Formula	Symmetry	Case	Method	Result
alpha-cristobalite germanium(IV) oxide	P4_12_12, No. 92	+2% strain applied along the [100] axis	PET-OMAD-S (machine-learned potential)	total energy per atom referenced to zero strain 0.710 meV atom⁻¹; axial stress under uniaxial loading (tensile positive) 0.797 GPa
cotunnite hafnium(IV) oxide	Pnma, No. 62	+2% strain applied along the [010] axis	PET-MAD-S 1.6 (machine-learned potential)	total energy per atom referenced to zero strain 3.726 meV atom⁻¹; axial stress under uniaxial loading (tensile positive) 5.847 GPa
Y7In2Se3	C2/m, No. 12	(001) biaxial strain, ε = +1.5%	r2SCAN	total energy per atom referenced to zero strain 3.284 meV atom⁻¹; ⟨σ∥⟩ (tension positive) 1.279 GPa
Ag2InSeS2	Cc	+3% biaxial strain in the (001) plane, other dimensions held	MACE-MPA-0 (machine-learned potential)	total energy per atom referenced to zero strain 14.45 meV atom⁻¹; ⟨σ∥⟩ (tension positive) 2.791 GPa